Simulation summary

| Crystal | Case | Functional | Remark | Standard Gibbs energy change at 25 °C [kJ mol⁻¹] |
|---|---|---|---|---|
| aqueous conversion of [Sb(C5H7O2)(OH)2] (seesaw, singlet, ligand bound by 2 carbonyl O) to [Sb(C5H7O2)(OH)2(H2O)] (square pyramidal, singlet, ligand bound by 2 carbonyl O) | balanced by liquid water; ligand, in any protonation state: acetylacetonate | LC-ωPBE-D3(BJ)/SMD//B3LYP-D4 with no outer waters | not checked against measurements | 16.5 |
| the aqueous conversion of [Fe(C2H6O2)(H2O)4]³⁺ (octahedral, sextet, ligand bound by 2 alcohol OH, protonated at coordinated alcohol O ×2) to [Fe(C2H6O2)(H2O)5]³⁺ (octahedral, sextet, ligand bound by 1 alcohol OH, protonated at alcohol O and coordinated alcohol O) | balanced by liquid water; ligand, in any protonation state: ethylene glycol | ωB97M-V/SMD//B3LYP-D4 with no outer waters | not checked against measurements | 0.8 |
| aqueous conversion of [Cu(C2H6O7P2)(H2O)]⁻ (distorted T-shaped, singlet, ligand bound by 2 phosphoryl O, protonated at alcohol O and phosphoryl O ×2) to [Cu(C2H6O7P2)(H2O)2]⁻ (T-shaped, singlet, ligand bound by 1 phosphoryl O, protonated at alcohol O and phosphoryl O ×2) | balanced by liquid water; ligand, in any protonation state: 1-hydroxyethane-1,1-diphosphonate | r²SCAN-D4/SMD//B3LYP-D4 with no outer waters | not checked against measurements | 9.9 |
| aqueous conversion of [Cu(C4H5NO4)(H2O)]⁻ (distorted T-shaped, singlet, ligand bound by 1 amine N and 1 carboxyl O) to [Cu(C4H5NO4)]⁻ (T-shaped, singlet, ligand bound by 1 amine N and 2 carboxyl O) | balanced by liquid water; ligand, in any protonation state: iminodiacetate | LC-ωPBE-D3(BJ)/SMD//B3LYP-D4 with no outer waters | not checked against measurements | -4.4 |
| the aqueous conversion of [Cu(C6H5O7)(H2O)]²⁻ (roughly tetrahedral, singlet, ligand bound by 1 alcohol OH and 2 carboxyl O, protonated at coordinated alcohol O) to [Cu(C6H5O7)(H2O)]²⁻ (T-shaped, singlet, ligand bound by 1 alcohol OH and 1 carboxyl O, protonated at coordinated alcohol O) | ligand, in any protonation state: citrate | ωB97M-V/SMD//B3LYP-D4 with no outer waters | not checked against measurements | 7.6 |
| aqueous conversion of [Hf(H2NSO3)(OH)3(H2O)2] (distorted octahedral, singlet, ligand bound by 1 sulfuryl O) to [Hf(H2NSO3)(OH)3(H2O)3] (pentagonal bipyramidal, singlet, ligand bound by 1 sulfuryl O) | balanced by liquid water; ligand, in any protonation state: sulfamate | LC-ωPBE-D3(BJ)/SMD//B3LYP-D4 with no outer waters | not checked against measurements | 35.2 |
| aqueous conversion of [Cu(C4H3O6)(H2O)3]⁻ (square pyramidal, doublet, ligand bound by 1 alcohol O and 1 carboxyl O, protonated at alcohol O) to [Cu(C4H3O6)(H2O)2]⁻ (square planar, doublet, ligand bound by 1 alcohol O and 1 carboxyl O, protonated at alcohol O) | balanced by liquid water; ligand, in any protonation state: L-tartrate | PBE0-D3(BJ)/SMD//B3LYP-D4 with no outer waters | not checked against measurements | -4.2 |
| the aqueous conversion of [Ti(SO4)2(H2O)4] (pentagonal bipyramidal, singlet, ligand bound by 3 sulfuryl O) to [Ti(HSO4)2(OH)2(H2O)2] (octahedral, singlet, ligand bound by 2 sulfuryl O, protonated at sulfuryl O ×2) | balanced by liquid water; ligand, in any protonation state: sulfate | PBE0-D3(BJ)/SMD//B3LYP-D4 with no outer waters | not checked against measurements | -3.1 |
| aqueous conversion of [Bi(CH3N5)(OH)(H2O)5]²⁺ (distorted pentagonal bipyramidal, singlet, ligand bound by 1 ring N, protonated at ring N) to [Bi(CH3N5)(OH)(H2O)4]²⁺ (pentagonal pyramidal, singlet, ligand bound by 1 ring N, protonated at ring N) | balanced by liquid water; ligand, in any protonation state: 5-aminotetrazolate | r²SCAN-D4/SMD//B3LYP-D4 with no outer waters | not checked against measurements | -0.4 |
| aqueous conversion of [BiCl5(H2O)]²⁻ (octahedral, singlet) to [BiCl5]²⁻ (square pyramidal, singlet) | water gained or lost referenced to the liquid | r²SCAN-D4/SMD//B3LYP-D4 with no outer waters | not checked against measurements | -1.5 |
| aqueous conversion of [Ru(C2H5O7P2)(OH)(H2O)3]⁻ (octahedral, doublet, ligand bound by 2 phosphoryl O, protonated at alcohol O and phosphoryl O) to [Ru(C2H4O7P2)(H2O)3]⁻ (octahedral, doublet, ligand bound by 1 alcohol O and 2 phosphoryl O, protonated at phosphoryl O) | balanced by liquid water; ligand, in any protonation state: 1-hydroxyethane-1,1-diphosphonate | PBE0-D3(BJ)/SMD//B3LYP-D4 with no outer waters | not checked against measurements | 5.8 |
| aqueous conversion of [Fe(C6H4N3)(H2O)5]⁺ (octahedral, quintet, ligand bound by 1 ring N) to [Fe(C6H4N3)(H2O)4]⁺ (trigonal bipyramidal, quintet, ligand bound by 1 ring N) | balanced by liquid water; ligand, in any protonation state: benzotriazole | ωB97M-V/SMD//B3LYP-D4 with no outer waters | not checked against measurements | 6.1 |
| aqueous conversion of [CoCl4(H2O)2]⁻ (octahedral, singlet) to [CoCl4]⁻ (tetrahedral, quintet) | water gained or lost referenced to the liquid | ωB97M-V/SMD//B3LYP-D4 with no outer waters | not checked against measurements; a closed shell was kept, though an open one is lower; a structure keeps a stray imaginary mode | -25.6 |
| aqueous conversion of [Co(H3SiO4)(OH)(H2O)4] (octahedral, quartet, ligand bound by 1 O, protonated at O ×3) to [Co(H3SiO4)(OH)(H2O)2] (tetrahedral, quartet, ligand bound by 1 O, protonated at O ×3) | balanced by liquid water; ligand, in any protonation state: silicate | r²SCAN-D4/SMD//B3LYP-D4 with no outer waters | not checked against measurements | 7.5 |
| the aqueous conversion of [WO3(C2H4NO2)(OH)]²⁻ (octahedral, singlet, ligand bound by 1 amine N and 1 carboxyl O) to [WO3(C2H4NO2)(OH)]²⁻ (trigonal bipyramidal, singlet, ligand bound by 1 amine N) | ligand, in any protonation state: glycinate | ωB97M-V/SMD//B3LYP-D4 with 12 explicit outer waters and a learned potential's vibrations | not checked against measurements; unsure by about 10 kJ/mol | 50.0 |
| aqueous conversion of [TaF4(OH)(H2O)] (octahedral, singlet) to [TaF4(OH)(H2O)2] (capped trigonal prismatic, singlet) | water gained or lost referenced to the liquid | r²SCAN-D4/SMD//B3LYP-D4 with no outer waters | not checked against measurements | 18.9 |
| aqueous conversion of [GaCl2(OH)(H2O)2] (trigonal bipyramidal, singlet) to [GaCl2(OH)(H2O)] (tetrahedral, singlet) | water gained or lost referenced to the liquid | r²SCAN-D4/SMD//B3LYP-D4 with no outer waters | not checked against measurements | -5.1 |
| aqueous conversion of [In(C3H4N2)(OH)(H2O)4]²⁺ (octahedral, singlet, ligand bound by 1 ring N, protonated at ring N) to [In(C3H4N2)(OH)(H2O)5]²⁺ (pentagonal bipyramidal, singlet, ligand bound by 1 ring N, protonated at ring N) | balanced by liquid water; ligand, in any protonation state: pyrazole | ωB97M-V/SMD//B3LYP-D4 with 12 explicit outer waters and a learned potential's vibrations | not checked against measurements; unsure by about 10 kJ/mol; a structure keeps a stray imaginary mode | 22.0 |
| aqueous conversion of [Co(C6H5N3)(H2O)5]³⁺ (octahedral, singlet, ligand bound by 1 ring N, protonated at ring N) to [Co(C6H5N3)(H2O)5]³⁺ (octahedral, quintet, ligand bound by 1 ring N, protonated at ring N) | ligand, in any protonation state: benzotriazole | r²SCAN-D4/SMD//B3LYP-D4 with no outer waters | not checked against measurements | 48.2 |
| aqueous conversion of [Fe(C4H4O6)(H2O)3] (octahedral, quintet, ligand bound by 1 alcohol OH and 2 carboxyl O, protonated at alcohol O and coordinated alcohol O) to [Fe(C4H4O6)(H2O)5] (octahedral, quintet, ligand bound by 1 carboxyl O, protonated at alcohol O ×2) | balanced by liquid water; ligand, in any protonation state: L-tartrate | r²SCAN-D4/SMD//B3LYP-D4 with no outer waters | not checked against measurements | 0.8 |
| aqueous conversion of [Cu(CH5N)(H2O)3]⁺ (roughly seesaw, singlet, ligand bound by 1 amine N) to [Cu(CH5N)(H2O)2]⁺ (T-shaped, singlet, ligand bound by 1 amine N) | balanced by liquid water; ligand, in any protonation state: methylamine | PBE0-D3(BJ)/SMD//B3LYP-D4 with no outer waters | not checked against measurements | -10.2 |
| aqueous conversion of [Bi(C2H6O7P2)(H2O)6]⁺ (square antiprismatic, singlet, ligand bound by 2 phosphoryl O, protonated at alcohol O and phosphoryl O ×2) to [Bi(C2H6O7P2)(H2O)5]⁺ (pentagonal bipyramidal, singlet, ligand bound by 2 phosphoryl O, protonated at alcohol O and phosphoryl O ×2) | balanced by liquid water; ligand, in any protonation state: 1-hydroxyethane-1,1-diphosphonate | ωB97M-V/SMD//B3LYP-D4 with 12 explicit outer waters and a learned potential's vibrations | not checked against measurements; unsure by about 10 kJ/mol | 12.0 |
| aqueous conversion of [Zr(C2H5O2)(OH)3(H2O)] (distorted octahedral, singlet, ligand bound by 1 alcohol O and 1 alcohol OH, protonated at coordinated alcohol O) to [Zr(C2H6O2)(OH)4(H2O)] (octahedral, singlet, ligand bound by 1 alcohol OH, protonated at alcohol O and coordinated alcohol O) | balanced by liquid water; ligand, in any protonation state: ethylene glycol | PBE0-D3(BJ)/SMD//B3LYP-D4 with no outer waters | not checked against measurements | 15.6 |
| aqueous conversion of [Mg(H3SiO4)(H2O)5]⁺ (octahedral, singlet, ligand bound by 1 O, protonated at O ×3) to [Mg(H3SiO4)(H2O)4]⁺ (octahedral, singlet, ligand bound by 1 O and 1 OH, protonated at O ×2 and coordinated O) | balanced by liquid water; ligand, in any protonation state: silicate | r²SCAN-D4/SMD//B3LYP-D4 with no outer waters | not checked against measurements | 17.6 |
| aqueous conversion of [In(C6H5O7)(H2O)3] (octahedral, singlet, ligand bound by 1 alcohol O and 2 carboxyl O, protonated at carboxyl O) to [In(C6H6O7)(OH)(H2O)2] (octahedral, singlet, ligand bound by 1 alcohol OH and 2 carboxyl O, protonated at carboxyl O and coordinated alcohol O) | balanced by liquid water; ligand, in any protonation state: citrate | LC-ωPBE-D3(BJ)/SMD//B3LYP-D4 with no outer waters | not checked against measurements | 19.2 |
| aqueous conversion of [BaF(H2O)7]⁺ (distorted dodecahedral, singlet) to [BaF(H2O)6]⁺ (capped trigonal prismatic, singlet) | water gained or lost referenced to the liquid | LC-ωPBE-D3(BJ)/SMD//B3LYP-D4 with no outer waters | not checked against measurements | 11.6 |
| [Ti(OH)₄(H₂O)₂](aq) (distorted Oh, singlet) → [Ti(OH)₄(H₂O)](aq) (TBP, singlet) | water gained or lost referenced to the liquid | ωB97M-V/SMD//B3LYP-D4 with no outer waters | not checked against measurements | -15.1 |
| aqueous conversion of [Cu(N2H4)(H2O)5]²⁺ (octahedral, doublet, ligand bound by 1 amine N) to [Cu(N2H4)(H2O)3]²⁺ (square planar, doublet, ligand bound by 1 amine N) | balanced by liquid water; ligand, in any protonation state: hydrazine | LC-ωPBE-D3(BJ)/SMD//B3LYP-D4 with no outer waters | not checked against measurements | 12.0 |
| aqueous conversion of [InF4(H2O)2]⁻ (octahedral, singlet) to [InF4(H2O)3]⁻ (pentagonal bipyramidal, singlet) | water gained or lost referenced to the liquid | ωB97M-V/SMD//B3LYP-D4 with 12 explicit outer waters and a learned potential's vibrations | not checked against measurements; unsure by about 10 kJ/mol | 50.0 |
| aqueous conversion of [Fe(NH3)5(H2O)]²⁺ (octahedral, quintet) to [Fe(NH3)5]²⁺ (trigonal bipyramidal, quintet) | water gained or lost referenced to the liquid | LC-ωPBE-D3(BJ)/SMD//B3LYP-D4 with no outer waters | not checked against measurements | 0.6 |
| aqueous conversion of [LaF3(OH)(H2O)3]⁻ (capped octahedral, singlet) to [LaF3(OH)(H2O)]⁻ (trigonal bipyramidal, singlet) | water gained or lost referenced to the liquid | ωB97M-V/SMD//B3LYP-D4 with 12 explicit outer waters and a learned potential's vibrations | not checked against measurements; unsure by about 10 kJ/mol | 24.0 |
| aqueous conversion of [MoO2(C6H4O2)(OH)(H2O)]⁻ (distorted octahedral, singlet, ligand bound by 2 phenolic O) to [MoO2(C6H4O2)(OH)]⁻ (square pyramidal, singlet, ligand bound by 2 phenolic O) | balanced by liquid water; ligand, in any protonation state: catecholate | ωB97M-V/SMD//B3LYP-D4 with no outer waters | not checked against measurements | -8.7 |